{"formula": "Mg2HfTiN4", "sg": "P2/m", "case": "+1.5% uniaxial strain along [001], other dimensions held", "xc": "B3PW91", "computed smallest direct gap [eV]": 2.020}